Task: estimate the r2SCAN+rVV10 result for CaB$_2$C$_6$ (Amm2).
Answer: volume 11.4 Å³ per atom

Q: What does HSE06 hybrid DFT give for KSbO3 (Fd-3m)?
A: The theoretical band gap is 3.25 eV.

Q: What does r2SCAN+U give for the (0001) surface of PbNi6Mn2Te3O18 (P63/m) (remark: may be polar)?
A: The surface energy is 1.31 J/m².

Task: estimate the DFT (PBEsol) result for Ti$_3$AsN (Cmcm).
Answer: bulk modulus 189 GPa

Task: estimate the DFT (PBEsol) result for bismuth ruthenate pyrochlore.
Answer: magnetic moment 0.00 μB per atom

Task: estimate the the study of a defect (r2SCAN+rVV10, against HSE06's band edges) result for interstitial chlorine in Cu$_2$HgSiTe$_3$S (Cm).
Answer: defect's formation energy in mid-gap, under the growth that favours it 2.38 eV and interstitial's formation energy in mid-gap, from its element 0.57 eV

Q: What does r2SCAN meta-GGA give for the (10-10) surface of IrB (P-6m2)?
A: The surface energy is 1.99 J/m².

Q: What does r2SCAN+rVV10 give for the (001) surface of MgAsSe$_3$ (C2/m)?
A: The ionization energy is 6.35 eV.

Q: What does r2SCAN meta-GGA give for Ca6MgAg2 (Immm)?
A: The formation energy is -0.17 eV per atom.

Q: What does r2SCAN+rVV10 give for Sb$_4$As$_3$ (R$\bar{3}$m) (nonmagnetic calculation)?
A: The volume is 26.8 Å³ per atom.

Q: What does the study of doping limits (r2SCAN+rVV10, against HSE06's band edges) give for rubidium lead tribromide (Cmcm)?
A: The n-type doping limit below the conduction-band bottom is 0.95 eV and the p-type doping limit above the valence-band top is 0.03 eV.

Task: estimate the r2SCAN+rVV10 result for CuHg$_2$GaSe$_4$ (I$\bar{4}$2m).
Answer: elongation of the equilibrium shape 1, flatness of the equilibrium shape 1.1, share of the equilibrium shape on its main form of face 43 %, mean surface energy of the equilibrium shape 0.40 J/m², formation energy of a 5 nm particle -0.301 eV per atom and sphericity of the equilibrium shape 0.93

Task: estimate the r2SCAN+rVV10 result for a neutral O vacancy in AgFeMo2O8 (C2/c).
Answer: change of the net moment by a vacancy 0.66 μB

Q: What does r2SCAN meta-GGA give for La$_3$PtSn (Pnma)?
A: The shear modulus is 23 GPa and the Young's modulus is 59 GPa.

Q: What does B3LYP give for In$_8$GeSi$_7$O$_{28}$ (Cm)?
A: The density is 4.99 g/cm³ and the energy above competing phases is 2 meV/atom.

Q: What does r2SCAN meta-GGA give for the (231) surface of Sc$_2$Nb$_3$Si$_3$ (Amm2)?
A: The surface energy is 2.04 J/m².

Q: What does r2SCAN meta-GGA give for the (100) surface of Sc$_3$SbTe$_2$ (Immm) (remark: on the ScTe side of (100), next to Sc)?
A: The barrier to splitting adsorbed H2 in r2SCAN is 0.01 eV, the transition-state energy for splitting H2 in r2SCAN is -0.22 eV and the energy of H2's fragments side by side in r2SCAN is -0.90 eV.

Q: What does r2SCAN+rVV10 give for La$_2$PS (R$\bar{3}$m)?
A: The volume is 26.5 Å³ per atom.

Task: estimate the r2SCAN+U result for double perovskite La2NiRuO6.
Answer: density 7.19 g/cm³ and energy above competing phases -17 meV/atom

Task: estimate the the study of a defect (r2SCAN+rVV10, against HSE06's band edges) result for interstitial chlorine in Ga$_2$Se$_5$ (C2/m).
Answer: defect's formation energy in mid-gap, under the growth that favours it 2.02 eV and interstitial's formation energy in mid-gap, from its element 0.65 eV

Task: estimate the r2SCAN meta-GGA result for the (001) surface of Ti$_3$AlO (Cmcm).
Answer: surface energy 1.93 J/m²

Q: What does r2SCAN+U+rVV10 give for RbKMnCl$_4$ (P2$_1$/m)?
A: The formation energy is -1.98 eV per atom.

Q: What does r2SCAN+rVV10 give for K$_{11}$In$_6$Bi$_9$ (P$\bar{1}$)?
A: The theoretical least direct gap is 0.41 eV and the theoretical band gap with spin-orbit coupling is 0.15 eV.

Q: What does r2SCAN meta-GGA give for Ti$_8$H (P$\bar{3}$m1)?
A: The shear modulus is 31 GPa and the Young's modulus is 85 GPa.